Zn2SiO4 in Fd-3m
functional: DFT-r2SCAN
structural energy difference relative to the Pbam form: -74.38 meV atom⁻¹